Sr₂Pt₃Al₉ (space group No. 15) | r2SCAN | V/N 17.7 Å^3/atom